{"formula": "CuGaS2", "sg": "Pmn21", "xc": "LDA", "D(E) averaged from about 0.4 eV below to about 0.4 eV above E_F [states/eV per atom]": 0.321, "highest Γ-point phonon frequency of the simulation cell [1/cm]": 304.4}
{"formula": "Ni7Al2Si2", "sg": "P-6m2", "xc": "PBEsol", "D(E) averaged from about 0.4 eV below to about 0.4 eV above E_F [states/eV per atom]": 0.527}
{"formula": "lautite (CuAsS)", "case": "(010) biaxial strain, ε = +1%", "xc": "PBE+D3(BJ)", "D(E) averaged from about 0.4 eV below to about 0.4 eV above E_F [states/eV per atom]": 0.085}
{"formula": "AlAuS₂", "sg": "P4/mmm", "case": "(010) biaxial strain, ε = +0.5%", "xc": "LDA", "D(E) averaged from about 0.4 eV below to about 0.4 eV above E_F [states/eV per atom]": 0.329}
{"formula": "Cr₄MgSe₈", "sg": "R3m", "xc": "LDA", "D(E) averaged from about 0.4 eV below to about 0.4 eV above E_F [states/eV per atom]": 0.464, "spin polarization near E_F [%]": 75.47, "largest on-site spin moment [μB]": 2.687}
{"formula": "Au4Al5Ga3", "sg": "P-42m", "case": "P-42m order with 42% unlike pairs", "xc": "SCAN", "D(E) averaged from about 0.4 eV below to about 0.4 eV above E_F [states/eV per atom]": 0.327}
{"formula": "Bi₂MgO₅", "sg": "Cmcm", "case": "at 3 gigapascals", "xc": "PBE", "remark": "doubtful: the cell isn't fully relaxed", "D(E) averaged from about 0.4 eV below to about 0.4 eV above E_F [states/eV per atom]": 0.320}
{"formula": "CrTaN₂", "sg": "P6̄", "xc": "PBE+rVV10L", "D(E) averaged from about 0.4 eV below to about 0.4 eV above E_F [states/eV per atom]": 0.497, "spin polarization near E_F [%]": 62.34, "largest on-site spin moment [μB]": 1.583}
{"formula": "MnFe3Ge8", "sg": "C222", "xc": "r2SCAN", "D(E) averaged from about 0.4 eV below to about 0.4 eV above E_F [states/eV per atom]": 0.386, "spin polarization near E_F [%]": -17.14, "largest on-site spin moment [μB]": 1.705}
{"formula": "Fe₁₃Ge₃", "sg": "Pm3̄m", "xc": "PBEsol", "D(E) averaged from about 0.4 eV below to about 0.4 eV above E_F [states/eV per atom]": 0.904, "spin polarization near E_F [%]": -6.58, "largest on-site spin moment [μB]": 2.431}
{"formula": "GeSiCSn", "sg": "P3m1", "xc": "rVV10", "D(E) averaged from about 0.4 eV below to about 0.4 eV above E_F [states/eV per atom]": 0.296}
{"formula": "LiMn2S4", "sg": "Fd-3m", "xc": "LDA", "remark": "doubtful", "D(E) averaged from about 0.4 eV below to about 0.4 eV above E_F [states/eV per atom]": 0.457, "spin polarization near E_F [%]": -81.55}